Simulation summary

Within r2SCAN meta-GGA, RhCo7 (space group P-6m2) (+2.4% biaxial strain in the (11-20) plane) is found to have a strain normal to the (11-20) plane of -2.060 %.